Q: What does DFT (r2SCAN) give for Re substituting for Pt in A15 Cr3Pt (Pm-3n) (25% Re)?
A: The lattice constant a is 4.639 Å, the mean distance from the doped site to its 12 nearest neighbours is 2.557 Å and the change in volume per atom is 0.209 %.

Q: What does r2SCAN+SOC give for Sc$_{3}$TaNb$_{2}$C$_{6}$ (C2/m)?
A: The density of states within about 0.4 eV of the Fermi level is 0.146 states/eV per atom.

Q: What does rev-vdW-DF2 give for a Sn-on-Al substitution in Mg$_{2}$Al$_{2}$Se$_{5}$ (P-3m1) (1 in 8)?
A: The substitution energy is 2.0 eV.

Q: What does MS-B86bl give for the (101) surface plane of Hf$_{2}$Ge (I4/mcm) (6.1 Å film)?
A: The work function is 3.3 eV.